r2SCAN gives an additional H atom in a-TaC (averaged over structural models) (remark: not checked against measurements; a learned potential made the glass) a zero-point vibrational correction to E_P from H2 gas of 0.03 eV.